Calculated properties

| formula | space group | method | result |
|---|---|---|---|
| BaFe2O14Si4Sr2 | C2 | DFT-r2SCAN | mean Fe–neighbor distance (2 nearest neighbors) 1.906 Å |
| B4CoFe11 | Pm | DFT-r2SCAN | mean Fe–neighbor distance (2 nearest neighbors) 2.112 Å; mean Co–neighbor distance (2 nearest neighbors) 2.117 Å |